According to HSE06, zinc-blende gallium(III) nitride (at 12 GPa) has a computed Eg (direct) of 3.407 eV. In the lab, GaN (zinc-blende, F-43m) at ambient pressure shows a band gap of 3.27 eV (approximate value). According to HSE12s, TiW6 (R-3m) (remark: without LO-TO splitting) has a highest-frequency Γ mode without LO–TO splitting of 307 1/cm. According to PBEsol, Cu3K3Sb2 (R-3m) has a shear modulus (VRH average) of 11.30 GPa, a Young's modulus E in the Hill approximation of 29.08 GPa, an elastic constant C11 of 38.69 GPa, an elastic constant C12 of 13.91 GPa and an elastic constant C13 of 14.20 GPa. According to PBEsol, CdIn2O6Zn2 (R3m) (at 10 GPa) has a mean atomic volume of 12.6 Å^3/atom. At the PET-OMat-S (machine-learned potential) level, CoGeN2 (P63/mmc) shows a mean atomic volume of 10.3 Å^3/atom. According to PBEsol, Cd2HgS6Zn3 (P3m1) (+2% biaxial strain in the (10-10) plane, other dimensions held) has an E_strained − E_unstrained of 8.237 meV/atom and a mean in-plane stress σ∥ (positive = tensile) of 2.884 GPa. According to HSE06, Ag2AuPt (P4/mmm) has a mean atomic volume of 16.8 Å^3/atom. At the LDA level, LuO2Rb (P63/mmc) shows a computed bandgap energy of 3.27 eV. At the HSE06 level, AuPt6Sb (Fm-3m) shows a computed bandgap energy of 0.00 eV. At the MACE-MPA-0 (machine-learned potential) level, Al4Ti2Y (I4/mmm) (remark: without LO-TO splitting) shows a highest-frequency Γ mode without LO–TO splitting of 280 1/cm. According to PET-OMat-S (machine-learned potential), CoCuRuTa (F-43m) has a shear modulus (VRH average) of 43.86 GPa, a Young's modulus E in the Hill approximation of 122.7 GPa, an elastic constant C11 of 215.7 GPa, an elastic constant C12 of 195.5 GPa, an elastic constant C44 of 102.8 GPa and a Poisson's ratio νH in the Hill approximation of 0.399. At the r2SCAN level, TaSi4GeC4 (Cm) shows a ΔHf of 0.08 eV/atom.